Calculated properties

According to MACE-MPA-0 (machine-learned potential), AuCa$_{2}$O$_{2}$Br [R$\bar{3}$m, no. 166] has a formation energy of -2.17 eV per atom.
At the DFT (r2SCAN) level, a sheet of SnTiZr$_{2}$Te$_{8}$ [P2/m, no. 10] (1-layer-thick film) (remark: doubtful: it includes the strain energy of another functional's geometry) shows a formation energy of -0.72 eV per atom.
According to DFT (PBEsol), Au$_{4}$PdY [R3m, no. 160] has a formation energy of -0.54 eV per atom.
According to vdW-DF, Zr$_{3}$S$_{2}$Se$_{4}$ [C2/m, no. 12] (remark: doubtful: it includes the strain energy of another functional's geometry) has a formation energy of -1.55 eV per atom.
At the TM level, NiAl$_{8}$MoTi$_{2}$ [P3m1, no. 156] (remark: doubtful: it includes the strain energy of another functional's geometry) shows a formation energy of -0.29 eV per atom.
At the MACE-MPA-0 (machine-learned potential) level, SnSi$_{8}$C [Cm, no. 8] shows a formation energy of 0.20 eV per atom.
At the optB88-vdW level, In$_{6}$NiRh$_{5}$ [P2/m, no. 10] (remark: doubtful: it includes the strain energy of another functional's geometry) shows a formation energy of -0.26 eV per atom.
According to PET-OMat-S (machine-learned potential), Sc2GeSe [R-3m] has a formation energy of -1.25 eV per atom.
According to SevenNet-l3i5 (machine-learned potential), SrCaNiSi3 [P-62m] has a formation energy of -0.50 eV per atom.
At the PET-OMat-S (machine-learned potential) level, Sr4PbS5 [I4/m] shows a formation energy of -1.84 eV per atom.
At the DFT (PBEsol) level, B$_{6}$AlInSb$_{6}$As$_{2}$ [Fmm2, no. 42] shows a formation energy of 0.33 eV per atom.
According to hybrid DFT (HSE06), Ti4VPd3 [P4/mmm] (remark: doubtful: it includes the strain energy of another functional's geometry) has a formation energy of -0.43 eV per atom.
At the r²SCAN+rVV10 level, NiCu$_{3}$O$_{4}$ [Fmmm, no. 69] shows a formation energy of -0.87 eV per atom.
According to GAM, CoSc$_{2}$SiGe [C2/m, no. 12] (remark: doubtful: it includes the strain energy of another functional's geometry) has a formation energy of -0.65 eV per atom.
According to SevenNet-0+D3(BJ) (machine-learned potential), Hg$_{3}$PbSe$_{4}$ [Pmn2$_{1}$, no. 31] has a formation energy of -0.21 eV per atom.
At the DFT (PBEsol) level, La$_{4}$PSb$_{2}$As [Cmmm, no. 65] shows a formation energy of -1.33 eV per atom.